First-principles data

LuSc2Co4Pd2In3 (Immm, No. 71) / r2SCAN / mass density: 8.86 g/cc / E_coh per atom: 4.33 eV per atom / density of states at the Fermi level: 0.323 per eV per atom
Ni2FeSbO6 (R3, No. 146) / r²SCAN+U / mass density: 6.16 g/cc / decomposition energy (negative if stable): 23 meV per atom
TiCu3Au2 (Cmcm, No. 63) / r2SCAN / mass density: 12.31 g/cc / decomposition energy (negative if stable): 110 meV per atom / E_coh per atom: 4.00 eV per atom / density of states at the Fermi level: 0.50 per eV per atom
BaCuZnF7 (P21/m) / r2SCAN / mass density: 5.03 g/cc / E_coh per atom: 4.11 eV per atom
YMoAlC (P-1, No. 2) / r2SCAN / mass density: 5.71 g/cc / decomposition energy (negative if stable): 27 meV per atom / E_coh per atom: 5.68 eV per atom / density of states at the Fermi level: 0.53 per eV per atom
stannite Cu2MgSnS4 / r²SCAN+rVV10 / mass density: 4.06 g/cc / decomposition energy (negative if stable): 29 meV per atom / E_coh per atom: 3.96 eV per atom
Ti2(CN2)3 (P6322) / r2SCAN / mass density: 2.75 g/cc / decomposition energy (negative if stable): 202 meV per atom / E_coh per atom: 6.07 eV per atom
VCrB2 (P21/m, No. 11) / r2SCAN / mass density: 6.03 g/cc / E_coh per atom: 5.80 eV per atom / density of states at the Fermi level: 0.521 per eV per atom
TiSbTe4 (P3, No. 143) / r²SCAN+rVV10 / mass density: 6.07 g/cc / decomposition energy (negative if stable): 22 meV per atom / E_coh per atom: 3.40 eV per atom / density of states at the Fermi level: 0.20 per eV per atom
Hf2V3MnH2 (C2/m, No. 12) / r2SCAN / mass density: 9.26 g/cc / decomposition energy (negative if stable): 22 meV per atom / E_coh per atom: 4.59 eV per atom / density of states at the Fermi level: 0.37 per eV per atom
BiNb2O7 (P-1, No. 2) / r²SCAN+rVV10 / mass density: 6.70 g/cc / decomposition energy (negative if stable): 39 meV per atom / E_coh per atom: 6.01 eV per atom
Sc9Ti13N26 (C2/m, No. 12) / r2SCAN / mass density: 4.41 g/cc / decomposition energy (negative if stable): 43 meV per atom / E_coh per atom: 6.47 eV per atom / density of states at the Fermi level: 0.10 per eV per atom
MAB phase Mn2AlB2 (Cmmm, No. 65) / r2SCAN / mass density: 5.49 g/cc / E_coh per atom: 4.88 eV per atom / density of states at the Fermi level: 0.36 per eV per atom
CoSnWO6 (P-1, No. 2) / r²SCAN+U+rVV10 / mass density: 7.50 g/cc / decomposition energy (negative if stable): 12 meV per atom
BaCaPd2O5 (Aem2, No. 39) / r2SCAN / mass density: 6.42 g/cc / decomposition energy (negative if stable): 124 meV per atom / E_coh per atom: 4.62 eV per atom / density of states at the Fermi level: 0.03 per eV per atom
FeMoO4 (P-1, No. 2) / r²SCAN+U / mass density: 5.46 g/cc / decomposition energy (negative if stable): 43 meV per atom [measured: FeMoO4 (β (MnMoO4 type, monoclinic), C2/m): density = 4.368 g/cm³ (X-ray density)]
Bi2MnHfS6 (C2/m, No. 12) / r²SCAN+rVV10 / mass density: 6.07 g/cc / decomposition energy (negative if stable): 15 meV per atom / E_coh per atom: 4.34 eV per atom
Hf5Nb3 (Pmma, No. 51) / r2SCAN / mass density: 11.71 g/cc / decomposition energy (negative if stable): 14 meV per atom / E_coh per atom: 6.37 eV per atom / density of states at the Fermi level: 0.89 per eV per atom
Ta7C (C2/m) / r2SCAN / mass density: 15.98 g/cc / decomposition energy (negative if stable): 74 meV per atom / E_coh per atom: 8.11 eV per atom / density of states at the Fermi level: 0.85 per eV per atom
GdZn3O4 (P3, No. 143) / r2SCAN / mass density: 6.51 g/cc / decomposition energy (negative if stable): 87 meV per atom / E_coh per atom: 4.57 eV per atom / density of states at the Fermi level: 0.04 per eV per atom
RuNb2O5 (P-1, No. 2) / r2SCAN / mass density: 6.14 g/cc / decomposition energy (negative if stable): 130 meV per atom / E_coh per atom: 6.57 eV per atom / density of states at the Fermi level: 0.13 per eV per atom
InVO3 (Cc, No. 9) / r²SCAN+U / mass density: 6.26 g/cc / decomposition energy (negative if stable): 49 meV per atom
Sc6Ga2BC (Fm-3m, No. 225) / PBEsol / mass density: 3.94 g/cc / decomposition energy (negative if stable): 123 meV per atom / density of states at the Fermi level: 0.71 per eV per atom
InAlSn (Pm, No. 6) / r2SCAN / mass density: 5.51 g/cc / E_coh per atom: 3.04 eV per atom / density of states at the Fermi level: 0.31 per eV per atom